DFT results

Compound  Case  Theory  Strain energy E_s [meV per atom]  Mean in-plane normal stress in the tension-positive convention [GPa]
orthorhombic Ag8Se6Sn  +3% biaxial strain in (001), no Poisson relaxation  PBE  10.42  2.227